Calculated properties

Ge₂BiSbSe₅ in R3m, -1% (0001) biaxial strain / rev-vdW-DF2 / calculated bandgap: 0.0 eV
Cs₂TeBr₃I₃ in R3m / HSE06@PBE / calculated minimum direct band gap: 2.619 eV